gas-phase protolysis Ir(MeCp)(chd) + CH3OH → Ir(CH3O)(chd) + MeCpH, MeCpH: 1-methylcyclopentadiene, chd: 1,3-cyclohexadiene by ωB97X-D3(BJ) -> ΔS of reaction at 1 bar and 298 K 30.4 J/(mol K), ΔZPE_rxn -2.5 kJ/mol
the gas-phase ligand exchange Co(CH2CHCH2)(CO)3 + Zn(C2H5)2 → Co(C2H5)(CO)3 + Zn(CH2CHCH2)(C2H5) by ωB97X-D3(BJ) -> ΔS of reaction at 1 bar and 298 K 14.9 J/(mol K), ΔZPE_rxn -3.6 kJ/mol
gas-phase reaction Ru(C2H5)Cp(CO)2 + cyclo[NHSiH2NHSiH2] → Ru(NHSiH2NHSiH2CH2CH3)Cp(CO)2, second reactant: a molecular model of a silazane ring of two Si; surface modeled: silicon nitride by ωB97X-D3(BJ) (remark: a structure keeps a stray imaginary mode) -> ΔS of reaction at 1 bar and 298 K -160.4 J/(mol K), ΔZPE_rxn 2.8 kJ/mol
gas-phase ligand exchange Pt(MeCp)(CH3)3 + BCl3 → Pt(MeCp)(CH3)2Cl + BCl2CH3 by ωB97X-D3(BJ) -> ΔS of reaction at 1 bar and 298 K 6.1 J/(mol K), ΔZPE_rxn 1.2 kJ/mol
addition reaction MoO$_{2}$I$_{2}$ + CH$_{3}$OH → Mo(OHCH$_{2}$O)(OH)I$_{2}$ in the gas phase by ωB97X-D3(BJ) -> ΔS of reaction at 1 bar and 298 K -156.5 J/(mol K), ΔZPE_rxn 8.8 kJ/mol
gas-phase ligand exchange between TiF$_{4}$ and Si$_{2}$H$_{6}$ to form TiHF$_{3}$ and SiH$_{3}$SiH$_{2}$F by ωB97X-D3(BJ) -> ΔS of reaction at 1 bar and 298 K 29.1 J/(mol K), ΔZPE_rxn -1.4 kJ/mol
gas-phase reaction ScCl$_{3}$ + CH$_{3}$OH → Sc(CH$_{3}$O)Cl$_{2}$ + HCl by ωB97X-D3(BJ) -> ΔS of reaction at 1 bar and 298 K 9.4 J/(mol K), ΔZPE_rxn -11.1 kJ/mol
the gas-phase ligand exchange Ru(CH3)Cp(CO)2 + BH3 → RuHCp(CO)2 + BH2CH3 by ωB97X-D3(BJ) -> ΔS of reaction at 1 bar and 298 K 26.8 J/(mol K), ΔZPE_rxn 1.7 kJ/mol
gas-phase ligand exchange between ReCl$_{5}$ and AlH$_{3}$ to form ReHCl$_{4}$ and AlH$_{2}$Cl by ωB97X-D3(BJ) -> ΔS of reaction at 1 bar and 298 K 32.3 J/(mol K), ΔZPE_rxn 6.4 kJ/mol
gas-phase reaction CH3C(O)OH + cyclo[OSiH2OSiH2OSiH2OSiH2] → CH3C(O)OSiH2OSiH2OSiH2OSiH2OH, second reactant: a molecular model of a siloxane ring of four Si; surface modeled: silica by ωB97X-D3(BJ) -> ΔS of reaction at 1 bar and 298 K -159.9 J/(mol K), ΔZPE_rxn 2.9 kJ/mol
the gas-phase ligand exchange Si(CH3)4 + BH3 → SiH(CH3)3 + BH2CH3 by ωB97X-D3(BJ) -> ΔS of reaction at 1 bar and 298 K 35.9 J/(mol K), ΔZPE_rxn 3.0 kJ/mol
gas-phase ligand exchange between TaF$_{5}$ and SiCl$_{4}$ to form TaClF$_{4}$ and SiCl$_{3}$F by ωB97X-D3(BJ) -> ΔS of reaction at 1 bar and 298 K 19.1 J/(mol K), ΔZPE_rxn 1.0 kJ/mol
gas-phase ligand exchange between SiHCl$_{3}$ and SiH$_{2}$Cl$_{2}$ to form SiCl$_{4}$ and SiH$_{3}$Cl by ωB97X-D3(BJ) -> ΔS of reaction at 1 bar and 298 K -19.0 J/(mol K), ΔZPE_rxn -3.0 kJ/mol
gas-phase silylation Cu(P(CH3)3)Cp + SiH4 → Cu(P(CH3)3)(SiH3) + CpH by ωB97X-D3(BJ) -> ΔS of reaction at 1 bar and 298 K 28.9 J/(mol K), ΔZPE_rxn 6.3 kJ/mol
gas-phase reaction BCl$_{3}$ + HI → BCl$_{2}$I + HCl by ωB97X-D3(BJ) -> ΔS of reaction at 1 bar and 298 K 9.5 J/(mol K), ΔZPE_rxn 1.3 kJ/mol
gas-phase reaction HfCl4 + Si(OSiH3)3 → HfCl3 + SiCl(OSiH3)3, second reactant: a molecular model of an E′ centre, which is a threefold Si with an unpaired electron; surface modeled: silica by ωB97X-D3(BJ) -> ΔS of reaction at 1 bar and 298 K 2.9 J/(mol K), ΔZPE_rxn 3.5 kJ/mol
gas-phase oxidative addition Ru(chd)(CO)2 + SiH2Cl2 → RuH(SiHCl2)(chd)(CO)2, chd: 1,3-cyclohexadiene by ωB97X-D3(BJ) (remark: a species has a lower, rearranged form; the bond is only partly broken in the product) -> ΔS of reaction at 1 bar and 298 K -187.2 J/(mol K), ΔZPE_rxn 5.4 kJ/mol
gas-phase silylation Mo((CH3)3CN)2(N(CH3)2)2 + SiH4 → Mo((CH3)3CN)2(N(CH3)2)(SiH3) + HN(CH3)2 by ωB97X-D3(BJ) -> ΔS of reaction at 1 bar and 298 K 29.7 J/(mol K), ΔZPE_rxn 13.1 kJ/mol
gas-phase ligand exchange between MoOCl$_{4}$ and AlI$_{3}$ to form MoOCl$_{3}$I and AlClI$_{2}$ by ωB97X-D3(BJ) -> ΔS of reaction at 1 bar and 298 K 24.8 J/(mol K), ΔZPE_rxn -0.4 kJ/mol
the gas-phase silylation Ni(CH2CHCH2)Cp + Si2H6 → Ni(SiH3)Cp + SiH3CH2CHCH2 by ωB97X-D3(BJ) -> ΔS of reaction at 1 bar and 298 K 68.7 J/(mol K), ΔZPE_rxn -2.3 kJ/mol
gas-phase ligand exchange between CrO$_{2}$Cl$_{2}$ and Zn(C$_{2}$H$_{5}$)$_{2}$ to form CrO$_{2}$(C$_{2}$H$_{5}$)Cl and Zn(C$_{2}$H$_{5}$)Cl by ωB97X-D3(BJ) (remark: a species has a lower, rearranged form) -> ΔS of reaction at 1 bar and 298 K 4.2 J/(mol K), ΔZPE_rxn 1.4 kJ/mol
gas-phase abstraction Rh(Me-amd)(CO)2 + H → Rh(CH3NC(CH3)NCH2)(CO)2 + H2, Me-amd: N,N'-dimethylacetamidinate by ωB97X-D3(BJ) -> ΔS of reaction at 1 bar and 298 K 3.8 J/(mol K), ΔZPE_rxn -6.1 kJ/mol
gas-phase ligand exchange between AlH(CH$_{3}$)$_{2}$ and SiH$_{2}$Cl$_{2}$ to form AlH$_{2}$(CH$_{3}$) and SiHCl$_{2}$CH$_{3}$ by ωB97X-D3(BJ) -> ΔS of reaction at 1 bar and 298 K -5.0 J/(mol K), ΔZPE_rxn -1.0 kJ/mol
gas-phase reaction SiH$_{3}$N(CH$_{3}$)$_{2}$ + Zn(C$_{2}$H$_{5}$)$_{2}$ → SiH$_{2}$(CH$_{2}$CH$_{3}$)(N(CH$_{3}$)$_{2}$) + ZnH(C$_{2}$H$_{5}$) by ωB97X-D3(BJ) -> ΔS of reaction at 1 bar and 298 K -12.1 J/(mol K), ΔZPE_rxn -0.6 kJ/mol
gas-phase protolysis Ir(acac)(cod) + HI → Ir(cod)I + Hacac, Hacac: acetylacetone (enol), acac: acetylacetonate, cod: 1,5-cyclooctadiene by ωB97X-D3(BJ) -> ΔS of reaction at 1 bar and 298 K 55.6 J/(mol K), ΔZPE_rxn 11.5 kJ/mol
the gas-phase ligand exchange VOCl3 + Zn(C2H5)2 → VO(C2H5)Cl2 + Zn(C2H5)Cl by ωB97X-D3(BJ) -> ΔS of reaction at 1 bar and 298 K 8.8 J/(mol K), ΔZPE_rxn 0.3 kJ/mol
oxidative addition Rh(acac)(g) + H$_{2}$(g) → RhH$_{2}$(acac)(g), acac: acetylacetonate by ωB97X-D3(BJ) (remark: a ground state's spin is unsure; a species has a lower, rearranged form) -> ΔS of reaction at 1 bar and 298 K -123.1 J/(mol K), ΔZPE_rxn 15.7 kJ/mol
gas-phase ligand exchange between SiBr$_{4}$ and Al(CH$_{3}$)$_{3}$ to form SiBr$_{3}$CH$_{3}$ and Al(CH$_{3}$)$_{2}$Br by ωB97X-D3(BJ) -> ΔS of reaction at 1 bar and 298 K 14.3 J/(mol K), ΔZPE_rxn 6.1 kJ/mol
the gas-phase ligand exchange WF6 + Al(CH3)3 → W(CH3)F5 + Al(CH3)2F by ωB97X-D3(BJ) -> ΔS of reaction at 1 bar and 298 K 33.6 J/(mol K), ΔZPE_rxn 2.6 kJ/mol
addition reaction MoO$_{2}$Cl$_{2}$ + H$_{2}$O → MoO(OH)$_{2}$Cl$_{2}$ in the gas phase by ωB97X-D3(BJ) -> ΔS of reaction at 1 bar and 298 K -148.7 J/(mol K), ΔZPE_rxn 8.2 kJ/mol
bimolecular gas-phase insertion step SiCl$_{2}$ + SiBr$_{4}$ → SiBr$_{3}$SiBrCl$_{2}$ by ωB97X-D3(BJ) -> ΔS of reaction at 1 bar and 298 K -159.4 J/(mol K), ΔZPE_rxn 5.9 kJ/mol
gas-phase reaction Ru(cymene) + Si(OH)(NH2)3 → RuH(OSi(NH2)3)(cymene), second reactant: a molecular model of a silanol on nitride; surface modeled: silicon nitride; cymene: p-cymene by ωB97X-D3(BJ) (ωB97X-V for some structures) -> ΔS of reaction at 1 bar and 298 K -213.3 J/(mol K), ΔZPE_rxn 3.2 kJ/mol